First-principles data

Compound; System; Method; Remark; EB(O 1s) (adsorbate-free surface E_vac = 0, calibrated to one experimental line) [eV]; O 1s chemical shift referenced to the substrate's own O 1s line [eV]
aminated monoclinic HfO2(001), with 3.8 bridging NH2 and 3.8 bridging OH per nm²; "surface O atom (bonded to N and 2 Hf; accepting an H bond from O; 0.6 Å below the adsorbate-free surface's top heavy atom) beside reacted ClF3 (split into ClF (with no bond to the surface) and 2 × F (on Hf)), coverage 0.95 per nm²"; HSE06 ΔSCF on r2SCAN+rVV10 geometries; "its lab check passed, but had no case like this; the surface is metastable, as it has a lower form; other products may be lower"; 537.34; 2.64